Formula, Space group, Theory, Ba phonon band center [cm^-1], Zn phonon band center [cm^-1], Sb phonon band center [cm^-1], As phonon band center [cm^-1], F phonon band center [cm^-1]
tetragonal Ba2Zn2SbAsF2, No. 99, r2SCAN, 96, 117, 111, 131, 222